Ir(111), with a quarter layer of O in fcc hollows (2×2), surface Ir atom (bonded to 9 Ir, and to N of the adsorbate; 1.2 Å below the adsorbate-free surface's top heavy atom) beside intact adsorbed benzotriazole, coverage 0.98 per nm²
functional: RPBE ΔSCF on r2SCAN+rVV10 geometries
remark: its lab check passed, but had no case like this
core-level Ir 4f7/2 binding energy (from the Fermi level, calibrated to one measured line): 60.63 eV
core-level Ir 4f7/2 binding-energy shift (relative to the substrate's own line): -0.18 eV